Computed values

α-cristobalite SiO2(101) with 4.9 single silanols per nm², reaction O-GeF3* + H2O → O-GeF2(OH)* + HF (co-reactant's ligand exchange; following O-H* + GeF4 → O-GeF3* + HF; the grafted Ge is bonded to one O of the surface), 1.63 nm² cell; HSE06-D3(BJ)//r2SCAN+rVV10 (remark: r2SCAN+rVV10 missed its lab check on barriers; a higher saddle may lie on the way); activation barrier (from the adsorbed state): 0.40 eV; transition-state energy (relative to the separated reactants): -0.28 eV; reverse barrier (from the adsorbed products): 0.44 eV; overall barrier (largest rise from any state to a later one, desorption included): 0.65 eV